Calculated properties

[r2SCAN] TaTe5 [Cmcm], (010) slab: workfunction = 4.14 eV
[r2SCAN] IrRuO4 [Cmmm], (111) slab: workfunction = 5.33 eV
[r2SCAN] Ti2Co3Sn [P-3m1], (10-12) surface: workfunction = 3.80 eV
[r2SCAN+rVV10] Th5Ge4Se [Immm], (010) surface: workfunction = 3.46 eV